First-principles data

[rev-vdW-DF2] AlN(10-10) with NH2 and H coadsorbed one per site on all first-layer Al and N atoms respectively, band of the scissor of NH2 bonded to Al and Hf (one mode per cell) at the reacting site before the step N-H* + N-Hf(NH2)3* → (N)2Hf(NH2)2* + NH3 (earlier: HfCl4 binds at N-H and loses Cl as HCl, then NH3 replaces the grafted group's Cl with NH2, releasing HCl (three times)), cell area 0.9 nm² (remark: not checked against measurements): surface-normal component of the infrared intensity per cell = 0.1 km/mol
[DD-PBE0 on HSE06 geometries] ordered Hf0.5Zr0.5O2 [Pc], (Al_Zr–Ti_Hf) defect complex, polar orthorhombic phase, Hf and Zr in alternate (001) planes, charge 0, spin 1/2, about C1 symmetry, nucleus: Ti with 7 O at 1.89 to 2.60 Å, part of the defect, 3.21 Å from the atom with the most spin (remark: not checked against measurements; a lower, rearranged state exists): ⁴⁷Ti QCC = 41.9 MHz
[DFT (PBEsol)] Re_3/β-Mo2N(001) (bare surface), lowest in energy among the flat-lying isomers: shortest Re-Re distance in the cluster = 2.46 Å, nearest-neighbour distance to surface N = 1.93 Å, q_B(cluster) = -0.64 e, cluster-projected net spin moment, Hirshfeld scheme = 0.0 μB, adhesion energy of the cluster to the support, without cluster relaxation energy (positive = attractive) = 13.57 eV
[DD-PBE0 on HSE06 geometries] wurtzite GaN [P63mc], (Mn_Ga–Zn_Ga) defect complex, charge -1, spin 2, about Cs symmetry, nucleus: Ga with 4 N at 1.95 Å, 3.2 Å from the atom with the most spin, mean of 2 alike: ⁶⁹Ga nuclear quadrupole coupling eQV_zz/h = -2.00 MHz, spin-up minus spin-down electron count in the atom's Voronoi cell = 0.004 electrons